According to transition-state theory on RPBE with PBEsol's prefactor, a single Al adatom at a B step (with a triangular microfacet), with Ti in every second site of its edge, of Al(111) (remark: the same calculation in r2SCAN+rVV10 missed its lab check on barriers; the slab's magnetism may be an artefact; the added element's arrangement is assumed; the prefactor is assumed, and may be tenfold off) has a k_edge per path for hopping along the step foot (T = 25 °C) of 4.5e+06 s⁻¹, a k_edge per path for hopping along the step foot (T = 100 °C) of 6.6e+07 s⁻¹, a k_edge per path for hopping along the step foot (T = 250 °C) of 1.4e+09 s⁻¹ and a k_edge per path for hopping along the step foot (T = 400 °C) of 7.7e+09 s⁻¹.
At the HSE06 at r²SCAN's lattice level, the La_Al–O_i center in α-alumina [R-3c, no. 167] (charge state 0, C1 symmetry) shows an O-O bond distance at the defect site of 1.405 Å.
At the PBEsol on HSE06 geometries level, Os on Ti's site in tetragonal SrTiO3 [I4/mcm] (charge -1, spin 1/2, about C4h symmetry, nucleus: O with 2 Ti at 1.93 to 1.99 Å and 2 Sr at 2.68 to 2.69 Å, 4.46 Å from the atom with the most spin, mean of 4 alike) (remark: some of the distortion may be the host's own) shows an isotropic hyperfine parameter a for ¹⁷O of -0.26 MHz, a ¹⁷O anisotropic HFCC A_aniso (A∥ = A_iso + 2A_aniso) of -0.89 MHz, a ¹⁷O CQ of -0.48 MHz and an integrated spin magnetization in the atom's Voronoi volume of 0.006 electrons.
According to ωB97X-D3(BJ), the reactant complex of the gas-phase ligand exchange Ru(CH3)Cp(CO)2 + AlCl3 → RuCpCl(CO)2 + Al(CH3)Cl2 (in the singlet electronic state) has a Ru-C internuclear distance for the bond broken in going from reactants to products of 2.13 Å, a Ru–C Mayer BO (bond cleaved in the reaction) of 0.94, an Al-Cl internuclear distance for the bond broken in going from reactants to products of 2.11 Å, an Al–Cl Mayer BO (bond cleaved in the reaction) of 1.11, a Ru–Cl distance (bond formed in the reaction) of 4.31 Å and a Mayer bond order (MBO) of the Ru–Cl bond created during the reaction of 0.00.
According to GGA-PBEsol, the band of the antisymmetric C-H stretch of CH3 bonded to O (2 modes per cell) at the reacting site after the step O-H* + SiMe3(OMe) → O-SiMe2(OMe)* + CH4 on OH-terminated amorphous SiO2 (4.1 OH nm⁻²) (1.5 nm² surface cell) (remark: such values missed their lab check in r2SCAN+rVV10; one small patch, and a learned potential made the glass; the product may have lower forms) has an intensity-weighted centroid of the harmonic frequencies of 3029 cm⁻¹.
At the r²SCAN+rVV10 level, a C atom (in C9H17N2Zr; bonded to 3 H and N; 1.6 Å above the adsorbate-free surface's top heavy atom) of the adsorbed product of the step ZrCp(NMe2)3 → Zr(C5H5)(NMe2)2* + NMe2* on bare monoclinic-phase HfO2 (-111) substrate (coverage = 0.76/nm2) (remark: the product may have lower forms) shows a bonded C–H distance of 1.10 Å and a bonded C–N distance of 1.47 Å.
At the HSE06 hybrid DFT level, an O vacancy with added NH near the interface of amorphous La2O3 on amorphous SiO2 (at a depth of 0.5 Å in amorphous La2O3 from interface 1) (remark: one site in one model; the passivant doesn't stay bonded at the defect; its depth differs with its charge) shows a total spin magnetization in charge state -2 of 0.00 μB.
At the harmonic transition-state theory on rev-vdW-DF2 level, the reaction CHCHCHCHC* + O* → CCHCHCHC* + OH* on the Pt(111) surface (remark: this method missed its lab check on barriers) shows a log10 of the forward reaction rate per site in s⁻¹ at unit coverages and 200 °C of 0.6, a log10 of the forward reaction rate per site in s⁻¹ at unit coverages and 300 °C of 2.8, a log10 of the forward reaction rate per site in s⁻¹ at unit coverages and 400 °C of 4.4 and a log10 of the site-normalized backward rate constant in s⁻¹ at unit coverages, 300 °C of 0.3.